| crystal | symmetry | case | theory | remark | formation energy [eV per atom] |
|---|---|---|---|---|---|
| Pb3SnSe2S2 | Pmm2 | 2 + 2 superlattice | DFT (PBEsol) | - | -0.51 |
| Hf₂Sn | I4/mcm, tetragonal | - | r2SCAN meta-GGA | - | -0.33 |
| MnCoNi₂ | P4/mmm, tetragonal | - | PET-OMat-S (machine-learned potential) | - | -0.05 |
| ErHCl | - | atomically thin sheet | MS1 | doubtful: it includes the strain energy of another functional's geometry | -1.67 |
| HfTiCu3 | P4mm | 1 + 1 superlattice | DFT (PBEsol) | - | -0.14 |
| BaSrHgSn | P4/mmm | 2 + 2 superlattice | DFT (PBEsol) | - | -0.62 |
| LaRh₂Si₂N | I4/mmm, tetragonal | - | AM05 | doubtful: it includes the strain energy of another functional's geometry | -1.19 |
| IrCo₃ | Imm2, orthorhombic | - | TM | doubtful: it includes the strain energy of another functional's geometry | 0.02 |
| Mo₂AsP | Pmm2, orthorhombic | 4:4 superlattice | MACE-MPA-0 (machine-learned potential) | - | -0.42 |
| Cu2Ni2InSb | P-4m2 | 2 + 2 superlattice | DFT (PBEsol) | - | 0.03 |
| Mo4IrRhCo2 | P4/mmm | 1 + 1 superlattice | HSE06 hybrid DFT | - | 0.09 |
| VCoGe₂ | P4/nmm, tetragonal | - | DFT (PBEsol) | - | -0.24 |